With DFT (PBEsol), we obtain for In₆P₄AsSb (space group P3m1) ((0001) plane strained biaxially by -3%) a volume of 26.2 Å³/atom.
Calculations on intermetallic Ti₈FeCo₃In₄ (space group P1) (pressure: 8 GPa) with r2SCAN meta-GGA yield a calculated band gap of 0.00 eV.